DFT results

Crystal  Case  Functional  Remark  Result
Hf0.5Zr0.5O2 (polar orthorhombic, Pca2_1) with Al on 6.25% of cation sites and O-site vacancies of which 1.56% of O sites are compensating and 3.12% uncompensated  stress-free, one quasi-random Hf15Zr15Al2O61 cell  r²SCAN  not checked against measurements  lattice constant a 5.235 Å; lattice constant b 5.021 Å; lattice constant c 5.049 Å
aqueous cleavage of the Si-O bond of Si(OH)2F-OSiH3 (a cluster model of SiO2) by water (helped by NH4⁺)  3 further explicit waters, etchant at 1 mol/L, associative path  ωB97M-V/SMD//B3LYP-D4  this method missed its lab check  electronic energy of the third intermediate relative to the separated reactants (adduct) -16.2 kJ/mol; electronic energy of the fourth transition state relative to the separated reactants (Si-O breaks) -13.6 kJ/mol; electronic energy of the product complex relative to the separated reactants -35.0 kJ/mol
amorphous InGaZnO4 (a-InGaZnO4)  Ga atom (neighbours O at 1.85, 1.86 and 1.97 Å; H at 1.55 Å; nearest metal Ga at 2.99 Å; 1.55 Å from the defect) at interstitial H (charge -1; as H on metal; nearest metals Ga at 1.6 Å, Zn at 2.9 Å, Ga at 3.2 Å, In at 3.2 Å and Ga at 3.3 Å)  LAK on r2SCAN geometries  such values missed their lab check; a learned potential made the glass; usually not the lowest form at this charge  quadrupole coupling C_Q of ⁷¹Ga 36.7 MHz; field-gradient asymmetry η 0.42
interstitial H in amorphous In-Ga oxide (In:Ga = 1:5)  charge +1, as a hydroxyl whose O is bonded to Ga at 2.19 Å, In at 2.25 Å, In at 2.31 Å, with the next O 2.19 Å from H  r²SCAN  a learned potential made the glass; this method's wavenumbers just missed their lab check  harmonic O-H stretch wavenumber 3616 cm-1; O-H bond length 0.971 Å; Bader charge of H 0.56 e
hydroxylated α-cristobalite SiO2(101) with 4.9 single silanols per nm²  reaction O-MoCl4* + BEt3 → O-MoEtCl3* + BEt2Cl (ligand swap with a co-reactant; following O-H* + MoCl5 → O-MoCl4* + HCl; the grafted Mo is bonded to one O of the surface), 1.63 nm² cell  rev-vdW-DF2//r2SCAN+rVV10  not checked against measurements  adsorption energy before reaction (negative if bound) -0.36 eV; reaction energy (from the separated reactants to the separated products) -0.05 eV; reaction energy (from the separated reactants to the adsorbed products, before desorption) -0.20 eV; desorption energy of the gaseous product 0.15 eV
defective TiO2 (structure type α-PbO2) with 1 O missing and 2 Ti substituted by B in 8 f.u.  lowest arrangement found, stress-free  PBEsol  the same calculation in r2SCAN+rVV10 missed its lab check; the rutile cell is probably only metastable; the α-PbO2-type cell is probably only metastable; the α-PbO2-type cell is partly reconstructed; these methods wrongly put other TiO2 phases below rutile; the α-PbO2-type cell's phonons weren't tested  energy relative to the rutile phase -59.2 meV per formula unit
InGaZnO4 (space group R3m) doped with 3.1×10²¹ cm⁻³ W on 25% of the Zn sites  crystal with Ga and Zn in separate layers, periodic array of neutral dopants, at the undoped r2SCAN lattice, site symmetry m  r²SCAN  not checked against measurements; another form is close in energy, and other methods may prefer it  mean nearest-neighbor distance of W 2.068 Å; shortest nearest-neighbor distance of W 1.947 Å; longest nearest-neighbor distance of W 2.188 Å; displacement of W from the lattice site 0.32 Å; magnetic moment per dopant 2.88 μB; mean nearest-neighbor distance of the replaced atom in the undoped host 1.987 Å
pristine tungsten (110) substrate  F atom (in F5Mo; bonded to Mo, and to W of the surface; one of 4 alike) of the adsorbed product of the step MoF6 → MoF5* + F*, coverage 0.88 per nm²  r2SCAN ΔSCF on r2SCAN+rVV10 geometries  its lab check passed, but had no case like this; the product may have lower forms  core-level F 1s binding energy (from the Fermi level, calibrated to one measured line) 684.07 eV
reaction Co(iPr-dad)* → Co(CH3CH(CH3)NCHCNCH(CH3)CH3)* + H* on Si-terminated CoSi2(111)  iPr-dad: 1,4-diisopropyl-1,4-diazabutadiene  harmonic transition-state theory on r2SCAN+rVV10//rev-vdW-DF2  the same calculation in rev-vdW-DF2 missed its lab check on barriers; the barrier may be too low, as DFT didn't follow the whole path  log10 of the forward rate constant in s⁻¹ (200 °C) 5.4; log10 of the forward rate constant in s⁻¹ (300 °C) 6.8; log10 of the forward rate constant in s⁻¹ (400 °C) 7.8; log10 of the backward rate constant in s⁻¹ (300 °C, per site at unit coverages) 1.0
the gas-phase dissociative electron attachment e⁻ + Mo(C6H6)2 → Mo(C6H6)⁻ + C6H6  -  B2GP-PLYP-D3(BJ)//ωB97X-D3(BJ)  not checked against measurements  thermochemical threshold energy at 0 K 3.22 eV
Mo(CO)6 on a free-standing MoS2 monolayer  coverage 0.72 per nm², intact  ωB97M-V//r2SCAN+rVV10  not checked against measurements  adsorption energy (negative if bound) -0.44 eV
the gas-phase ion-pair formation e⁻ + InMe2(NHMe) → InMe2⁻ + NHMe⁺ (rearranged) + e⁻  -  ωB97M-V//ωB97X-D3(BJ)  not checked against measurements  thermochemical threshold energy at 0 K 7.66 eV